Simulation summary

substrate-free Hf0.5Zr0.5O2 film with a thickness of 8 cation layers, cut parallel to the (011) plane of the polar Pca21 crystal, alternating hafnium and zirconium planes, polar direction c, 1 by 2 cell of area 75 Å² in which the positive face gains 3 OH⁻ and the negative face gains 3 H⁺ by LDA on r²SCAN+rVV10 geometries (remark: not checked against measurements) => relative energy of the parent bulk polymorph, referenced to bulk monoclinic P21/c 43.3 meV per cation
a free-standing (100) film of 8 cation layers cut from cubic (Fm-3m) HfO2, bare, held to its symmetry by r²SCAN on r²SCAN+rVV10 geometries (remark: not checked against measurements) => relative energy of the parent bulk polymorph, referenced to bulk monoclinic P21/c 233.2 meV per cation
unsupported 5-cation-layer ZrO2 (111) slab cleaved from the cubic Fm-3m phase, double-sided H2O adsorption, 4 per side per 45 Å² cell by r²SCAN+rVV10 (remark: not checked against measurements) => relative energy of the parent bulk polymorph, referenced to bulk monoclinic P21/c 138.1 meV per cation